Simulation summary

| Crystal | Symmetry | System | Functional | Remark | Energy of solution ΔE_sol (ZPE not included) [eV] | Energy of solution corrected for zero-point vibrations using r2SCAN frequencies [eV] |
|---|---|---|---|---|---|---|
| hexagonal Ti2AlN | P63/mmc | Cl at a vacancy trap on the Al sublattice, Cl coordinated by 3 Ti, vacancy formation energy included, Cl from HCl releasing H2, removed Al referenced to elemental Al | RPBE on rescaled r2SCAN geometries | not checked against measurements | 2.65 | 2.65 |